DFT (PBEsol) run on In4NPAs2 (R3m), +1% uniaxial strain along [1-100] finished: average volume per atom = 24.2 Å3/atom
r2SCAN+D3(BJ)-ATM run on Lu2VAsO8 (I-4m2) finished: enthalpy of formation = -2.94 eV per atom
r2SCAN meta-GGA run on FeMo5Ge2 (No. 115) (remark: doubtful: two programs disagree under PBEsol) finished: electronic DOS in a window of about ±0.4 eV centered on the Fermi energy = 0.576 states/eV per atom
BEEF-vdW run on MgZnSn2O6 (R3) finished: enthalpy of formation = -1.85 eV per atom